First-principles data

| Compound | Case | Functional | Remark | Quadrupole coupling C_Q of ⁷¹Ga [MHz] |
|---|---|---|---|---|
| InGaZnO4 (amorphous, low density, 5.53 g/cm³) | Ga atom (bonded to 4 O; 3.58 Å from the defect) at interstitial H (charge -1; as H on metal; nearest metals Zn at 1.7 Å, In at 1.9 Å, Zn at 2.9 Å, In at 2.9 Å and In at 3.4 Å) | HSE06 on r2SCAN geometries | such values missed their lab check; a learned potential made the glass; usually not the lowest form at this charge | 5.1 |